With HSE06, we obtain for Zn4S3Se [R3m] a calculated smallest direct gap of 2.727 eV.